First-principles data

Q: What does r2SCAN+rVV10 give for the reaction Si-O + HBr → Si-Br + H-O of one molecule with one Si-O bond in bond-switching model of amorphous SiO2 at normal density (at one typical 1.6 Å bond of the attacked SiO4 unit, leaving O shared by 2 Si with a bond angle of 155°, transition-state values) (remark: the glass is a bond-switching model; the attacked bond doesn't fully break)?
A: The Bader charge of the attacked Si is 3.20 e, the Bader charge of the leaving O is -1.51 e, the Bader charge of the molecule's Br is -0.69 e and the Bader charge of the transferred H is 0.68 e.

Task: estimate the r2SCAN+rVV10 result for the reaction Si-O + H2 → Si-H + H-O of one molecule with one Si-O bond in amorphous phase of ZrSiO4 (single Si–O bond (1.59 Å) selected for a low-lying transition state, with the Si under attack coordinated by 4 O and the leaving O coordinated by 1 Si + 1 Zr, angle to the bond 126°, reactant complex (molecule adjacent, unreacted)) (remark: a learned potential made the glass).
Answer: Bader charge of the attacked Si 3.23 e, Bader charge of the leaving O -1.49 e, Bader charge of the molecule's attacking H -0.02 e and Bader charge of the transferred H 0.03 e